formula, space group, functional, width of the energy range where the principal components of Re ε differ in sign [eV], mean imaginary part of the interband dielectric function from 800 to 2500 nm
GaZn12Au6, "R-3, #148", DFT-r2SCAN, 0.00, 58